DFT results

[PBEsol] ZrSiO4 [I41/amd], interstitial N, in the lowest form on its migration path (remark: not checked against measurements): relaxation volume in charge state +3 with the Fermi level at the valence band maximum = 8.2 Å³, relaxation volume in charge state +3 with the Fermi level at the conduction band minimum = 20.6 Å³
[harmonic transition-state theory on rev-vdW-DF2] TiSi₂(111) surface reaction Si₂H₆* → SiH₃SiH₂* + H* (C54 structure, Si-terminated slab, 5.9 at./nm² of preadsorbed I), in-plane cell area 1.36 nm² (remark: this method missed its lab check on clean surfaces' barriers; the surface itself rearranges; the layer rearranges into a higher form than its reference, and a lower one may exist; the layer has a lower arrangement that the search missed): log10 of the reverse rate coefficient in s⁻¹ per surface site at 300 °C, for unit coverages of the reacting species = 6.6
[rev-vdW-DF2] breakup of surface-bound Ir(CH₂CHCH₂)₃ into adsorbed Ir(CH₂CHCH₂)₂ and CH₂CHCH₂ fragments on the (111) face of iridium already carrying 5.6 CO per square nanometer, in-plane cell area 1.61 nm² (remark: this method missed its lab check on clean surfaces' barriers; the barrier may be too high, as the path starts above the reactants' lowest state; no saddle was found on the path): energy barrier of the proposed pathway from the adsorbed reactant = 0.62 eV
[HSE06-D3(BJ)//r2SCAN+rVV10] H-covered 3C-SiC(001)(2×1), neutral B atom on Si's site, A = 1.52 nm² per surface cell (remark: r2SCAN+rVV10 missed its lab check; a carrier lies partly on the slab's underside; includes a rearrangement of the surface; its electronic state is in doubt; may include the trapping of the dopant's carrier): energy change on moving the atom from the ninth to the third layer, beneath a dimer row = -0.32 eV
[PBEsol ΔSCF on r2SCAN+rVV10 geometries] β-Si₃N₄(0001) termination carrying 6.0 NH₂ + 6.0 NH per nm², C atom (in a molecule with no bond to the surface; bonded to 2 H, O and C) of intact adsorbed BuOH, coverage 0.67 × 10¹⁴ cm⁻² (remark: its lab check passed, but had no case like this): E_B(C 1s) (adsorbate-free surface E_vac = 0, calibrated to one experimental line) = 290.46 eV
[RPBE//rev-vdW-DF2] elementary step SiH₂I₂* → SiHI₂* + H* on tetragonal WSi₂(112) (Si termination) with N(CH₃)₂ pre-adsorbed at 4.0 per nm², in-plane cell area 1.24 nm² (remark: the barrier may be too low, as DFT didn't follow the whole path): reverse reaction barrier with respect to separately adsorbed products = 0.33 eV, transition-state energy referenced to the vapour-phase reactant = 1.40 eV
[rev-vdW-DF2] Zr(cyclo[C(CH3)CHCCHCH])(MeCp) adsorbed on Al-terminated D023-ZrAl3(110) (remark: an adsorbate's ring lies on the surface, and has nearly left its metal): shortest Zr–Al bond length between adsorbate and surface = 2.84 angstrom, shortest C–Al bond length between adsorbate and surface = 2.12 angstrom, longest zirconium-carbon bond length in the adsorbate = 2.54 angstrom, maximum C–C bond distance in the adsorbate = 1.50 angstrom
[RPBE] TiN [Fm-3m], ordered alloy with W on 1 of 8 Ti sites, neutral Ti7WN8 cell of symmetry Fm-3m, in tension along [100], other stresses relaxed: tensile stress (true) at 1% extension = 5.00 GPa, tensile stress (true) at 2.5% extension = 11.4 GPa, tensile stress (true) at 5% extension = 19.4 GPa, tensile stress (true) at 7.5% extension = 24.5 GPa, tensile stress (true) at 10% extension = 27.2 GPa, tensile stress (true) at 12.5% extension = 28.1 GPa
[HSE06 + a hydrogenic model with r2SCAN's band mass] cubic In₄AsP₃ [P4̄3m], gold interstitial defect, ordered alloy (remark: a lower state may be missing; spin-orbit coupling matters here, and is left out; less sure for a partly filled d or f shell; this method missed its lab check): (+/0) charge transition level above the VBM = 1.15 eV, (+/0) charge transition level below the CBM = 0.00 eV
[r2SCAN on HSE06 geometries] rocksalt MgO, substitutional nitrogen on the oxygen site adjacent to substitutional aluminum on the magnesium site, charge +1, spin 1/2, about C2v symmetry, nucleus: Al with 5 O at 1.95 to 1.99 Å and 1 N at 1.98 Å, part of the defect, 1.98 Å from the atom with the most spin (remark: the isotropic part lacks core polarization): ²⁷Al isotropic hyperfine coupling constant = -26.1 MHz, b(²⁷Al) = (A_∥ − A_iso)/2 = 0.48 MHz
[r2SCAN+rVV10] vitreous MgAl₂O₄, reaction Al-O + HF → Al-F + H-O of one molecule with one Al-O bond, one site chosen for a low-lying TS, bond length 1.76 Å, attacked Al neighbors: 4 O, leaving O neighbors: 2 Al + 1 Mg, angles to the bond: 109°, 151° (remark: a learned potential made the glass): theoretical supercell bandgap at the Γ point prior to insertion of the molecule = 4.19 eV, theoretical zone-centre energy gap of the cell before the neighbouring molecule reacts = 4.32 eV
[RPBE//rev-vdW-DF2] reaction CO* → C* + O* on Al/Co-terminated CoAl(110) precovered with 6.6 AlCl per nm², in-plane cell area 0.91 nm² (remark: not checked against measurements): reaction energy for separately adsorbed reactants and products = 1.03 eV
[HISS + one-dimensional multiphonon theory with HSE06 coupling] zinc-blende GaP [F-43m], Os on Ga's site, net spin 2 μB at charge -1 and 3 μB at charge -2 (remark: the spin is unsure; such values missed their lab check badly, and real capture can be far faster): electron capture cross section by direct multiphonon emission at room temperature for the defect in charge state -1 = 2.7e-17 cm²
[HSE06-D3(BJ)//r2SCAN+rVV10] fluorinated rutile GeO₂(110) with 5.6 terminal and 5.6 bridging F per nm², etch step *GeF + *O + HF(g) + HF(g) → *GeF-F + *O-H + HF(g) (HF splitting its H-F bond over GeF and O, with a second HF as the proton's relay), simulation cell of 1.07 nm² (remark: sensitive to the slab's thickness): theoretical E_gap (thin slab, incl. surface states, before reaction) = 4.05 eV, highest occupied level of the slab relative to the vacuum level before reaction = -10.79 eV, LUMO level of the slab before the etch step (E_vac = 0) = -6.74 eV
[optB88-vdW on rev-vdW-DF2 geometries] 4H-polytype SiC(0001) with every topmost Si atom bearing one OH, ordered monolayer of the silanetriol C6H8O3Si (O-H* + R-Si(OH)3 → O-Si(OH)2R* + H2O, R = phenyl), grafting density 4.88 molecules/nm², 2 per simulation cell (remark: this kind of calculation missed its lab check; on the hexagonally stacked one of this polytype's two terraces; such changes were mostly too negative; the silanes aren't cross-linked; the uncoated slab has two close forms, which differ in work function): ΔΦ (vacuum level shift, no band bending) = -0.13 eV
[HSE06 on r2SCAN+rVV10 geometries] polar orthorhombic (Pca21) HfO₂ with Al on 6.25% of the cation sites and Nb on 6.25% of the cation sites, film orientation (001), biaxial strain -2%, one Hf₂₈Al₂Nb₂O₆₄ SQS, switching path: uniform, via tetragonal (remark: not checked against measurements; the tetragonal structure is distorted): polarization switching barrier = 71.9 meV per formula unit
[DD-r2SCAN] monoclinic HfO₂ [P2₁/c], substitutional silicon on the hafnium site adjacent to substitutional carbon on the oxygen site, 4-fold Hf-coordinated O site, mean distance 2.20 Å, total magnetic moment 1 μB for q = +1 and 0 μB for q = 0 (remark: it has rearranged away from the named sites; one charge is never the lowest (negative U); such barriers missed their lab check, and real ones can be far lower): height of the crossing point above the initial-state minimum in the configuration coordinate diagram, electron capture at q = +1 = 0.40 eV, E_b (Marcus), electron capture, q = +1 = 0.30 eV
[HSE06] interstitial H near the interface of Si3N4 on GaN(1-100), 1.3 Å into the amorphous Si3N4 from interface 2, bonded to 1 N at charge +1, bonded to 1 Si at charge -1 (remark: one site in one model; a metastable level; the H stays a proton, with its electrons on the stack's own atoms; this method missed its lab check): (0/-1) charge transition level above the VBM of GaN = 2.43 eV, (0/-1) charge transition level below the CBM of GaN = 0.78 eV, (0/-1) charge transition level above the VBM of amorphous Si₃N₄ = 1.44 eV, (0/-1) charge transition level below the CBM of amorphous Si₃N₄ = 3.00 eV
[rev-vdW-DF2] bare RuAl(110), ordered monolayer of the alkyne C20H38 (R-C≡CH → RCC* + ½ H2, R = octadecyl), 3.19 molecules per nm², 2 per cell (remark: this kind of calculation missed its lab check; r2SCAN+rVV10's magnetism here may be an artefact): molecular layer thickness, taken as the vertical distance from the uncoated surface's top atom to the layer's top atom, H not counted = 14.3 angstrom
[r²SCAN] Sn_Zr in a-Ru₅₀Zr₅₀, average over sites (remark: this method missed its lab check; a learned potential made the glass; only 1 site gave a value; sites were chosen for an easy hop of the host's atom): E_a(vacancy hop) − E_a(Zr self-hop), from barrier difference minus vacancy binding = -0.24 eV
[PBEsol on HSE06 geometries] sapphire (Al₂O₃), substitutional scandium on the aluminum site, charge +1, spin 1/2, about C1 symmetry, nucleus: Al with 6 O at 1.84 to 1.97 Å, 1.92 Å from the atom with the most spin (remark: the isotropic part lacks core polarization): ²⁷Al isotropic hyperfine coupling constant = -10.3 MHz, b(²⁷Al) = (A_∥ − A_iso)/2 = 0.59 MHz
[RPBE//r2SCAN+rVV10] initially bare ZrN(100), after replacing 2.4 N per nm² by 2 O each, removal of one surface atom as NO(g), 0.84 nm² cell (remark: not checked against measurements; a rebuilt layer, which a real surface needn't reach; an upper bound): E_removal (easiest site found, any ligands from the surface) = 7.23 eV
[ωB97M-V/SMD//B3LYP-D4] rupture of the Si–N linkage of Si(NHSiH₃)₂(NH₂)-NHSiH₃, a molecular model of silicon nitride, by F⁻ together with NH₄⁺ in aqueous medium, 3 more waters included explicitly, 1 mol dm⁻³ etchant with its components already associated, proceeds associatively (remark: this method missed its lab check): ΔG‡ of TS4 (Si–N bond scission) measured from the separated reactants at 25 °C = 25.8 kJ mol⁻¹, Gibbs free energy of the product complex relative to the separated reactants at 25 °C = -39.4 kJ mol⁻¹
[r2SCAN+rVV10] hydroxylated bixbyite In2O3(111), with 3.4 bridging OH per nm², N atom (in C9H17N2Zr; bonded to 2 C and Zr, and to In of the surface) of the adsorbed product of the step O-H* + ZrCp(NMe2)3 → O-Zr(C5H5)(NMe2)2* + HNMe2, coverage 0.56 per nm² (remark: the product may have lower forms): r(N-C) = 1.47 angstrom, r(N-Zr) = 2.19 angstrom, N–In bond length to the surface = 2.44 angstrom, height relative to the topmost heavy atom of the surface before adsorption = 0.8 angstrom
[PBEsol] cubic W [Im3̄m], V on W's site at the 1/2⟨111⟩ 71° mixed dislocation, b = 1/2⟨111⟩, ξ ∥ ⟨111⟩, (110) glide plane, defect repeated periodically every 8.2 Å along the line: distance between V and its closest neighboring atom in the bulk = 2.71 angstrom, q_Löwdin(V), bulk = 0.33 e
[optB88-vdW//rev-vdW-DF2] reaction Ni(iPr-dad)2* → Ni(iPr-dad)* + iPr-dad* on Ni/Si-terminated NiSi(111) precovered with 2.6 Si per nm², 1.54 nm² cell, iPr-dad: 1,4-diisopropyl-1,4-diazabutadiene (remark: the same calculation in rev-vdW-DF2 missed its lab check on clean surfaces' barriers; the saddle has no imaginary mode on a rigid slab; the surface itself rearranges; DFT didn't follow the whole path): activation energy from the adsorbed reactant = 0.56 eV, transition-state energy referenced to the vapour-phase reactant = -1.52 eV
[ωB97M-V/C-PCM//B3LYP-D4] NH₃-assisted aqueous hydrolysis of the Si-O bond of Si(OH)₃-OGe(OH)₃ (a cluster model of SiGe's oxide), associative pathway, 3 additional explicit waters, etchant concentration 1 mol/L (remark: this method missed its lab check; the change with temperature is unreliable): log₁₀(k_TST/s⁻¹) per bond (80 °C, [etchant] = 1 M) = 1.9
[ωB97M-V/SMD//B3LYP-D4] TS1 for Si–O bond cleavage in SiF₃-OSi(OH)₃ (SiO₂ cluster model) by aqueous HF₂⁻, 4 further explicit waters, etchant at 1 mol/L, associative path; at this point: Si-F forms and H transfer: Wiberg bond order (WBO) of the silicon–oxygen bond to the leaving group = 0.77, intrinsic atomic orbital (IAO) charge on the Si center = 2.09 e, q_IAO(leaving O) = -1.02 e, Wiberg bond index (WBI) for the incipient Si–F bond = 0.19
[DD-PBE0] O-site F dopant in low-density a-InGaZnO₄ (4.75 g/cc), first shell of the O site before the defect is introduced: Ga at 1.82 Å, In at 2.07 and 2.17 Å (remark: a learned potential made the glass; not checked against measurements; one site in one model): Fermi level, counted upwards from the conduction band minimum, at which the ion takes two electrons and parts into a neutral O vacancy and a distant ion (charge +1) = -0.41 eV
[HSE06 on r2SCAN geometries] amorphous GaZnO_x (Ga/Zn = 5/1), Ga atom (neighbours O at 1.85, 1.85, 1.86 and 1.92 Å; nearest metal Ga at 2.81 Å; 1.89 Å from the defect) at an O vacancy (charge +2; the missing O was bonded to 3 Ga; nearest metals Ga at 1.9 Å, Ga at 2.6 Å, Ga at 2.8 Å, Ga at 3.0 Å and Ga at 3.0 Å) (remark: such values missed their lab check; a learned potential made the glass; includes a lasting rearrangement of the glass): nuclear quadrupole coupling constant C_Q of ⁷¹Ga = 24.2 MHz, quadrupole asymmetry parameter η = 0.70
[PBEsol on HSE06 geometries] wurtzite GaN [P63mc], As on N's site next to As on N's site, charge +1, spin 1/2, about Cs symmetry, nucleus: Ga with 2 N at 1.87 Å and 2 As at 2.29 Å, 2.29 Å from the atom with the most spin (remark: the isotropic part lacks core polarization): Fermi contact term for ⁶⁹Ga = -21.1 MHz, anisotropic part (A∥ − a_iso)/2 of the ⁶⁹Ga hyperfine interaction = 24.8 MHz
[r²SCAN] cubic ScAl [Pm3̄m], free-standing 0.77 nm diameter [111] nanowire, 14 atoms/cell, cell formula Al₇Sc₇, 300 K, I ∥ wire axis, site-projected within atomic spheres (remark: partly reconstructed from the ideal cut; magnetic here, unlike the bulk, perhaps spuriously; very sensitive to the Fermi level): fraction of the ballistic conductance carried by undercoordinated atoms = 81.0 %